Simulation summary

BeZn3S4 (#215)
functional: LDA
formation enthalpy: -1.0 eV per atom

Sc4PbGe3 (#8)
functional: PET-OMAD-S (machine-learned potential)
formation enthalpy: -0.7 eV per atom

Ge2SnTe3S (#8)
functional: LDA
remark: doubtful: it includes the strain energy of another functional's geometry
formation enthalpy: -0.1 eV per atom

MgRhPtAu (#47)
functional: PBEsol
formation enthalpy: -0.3 eV per atom

Ta2Ga (#194)
functional: HSE06
formation enthalpy: -0.2 eV per atom

Sn2GeSiAs4 (#121)
functional: PET-MAD-S 1.6 (machine-learned potential)
formation enthalpy: 0.2 eV per atom

Sn6S5Se (#164)
functional: WC
remark: doubtful: it includes the strain energy of another functional's geometry
formation enthalpy: -0.5 eV per atom

AsP3Te6 (Cm)
functional: PET-MAD-S 1.6+D3(BJ) (machine-learned potential)
formation enthalpy: 0.1 eV per atom

CaAgIn (#139)
functional: LDA
formation enthalpy: -0.4 eV per atom

YNbO4 (#63)
functional: vdW-DF-C09
remark: doubtful: it includes the strain energy of another functional's geometry
formation enthalpy: -3.3 eV per atom

ScIn3Bi2O4 (#38)
functional: HSE06
formation enthalpy: -1.3 eV per atom

IrSi2 (#58)
functional: TM
formation enthalpy: -0.4 eV per atom